At the r²SCAN level, Sn2Ge2O7 (space group No. 5) shows a ρ of 5.71 g/cm3, a decomposition energy ΔEd (compound minus competing phases) of 103 meV per atom and a cohesive energy per atom of 4.77 eV/atom. According to r²SCAN, Ba3SrNb2O9 (space group No. 176) has a ρ of 5.56 g/cm3, a decomposition energy ΔEd (compound minus competing phases) of -28 meV per atom and a cohesive energy per atom of 6.27 eV/atom.